[DFT-PBEsol] cubic diamond (C), I substitutional, charge +1 (remark: from a small supercell, whose images affect the defect strongly; the force constants are rough): minimum principal value of the onsite force-constant tensor Φ_ii of the iodine atom = 37.6 eV/Å², middle eigenvalue of the on-site force-constant matrix of I = 49.4 eV/Å², largest eigenvalue of the on-site force-constant matrix of I = 49.4 eV/Å²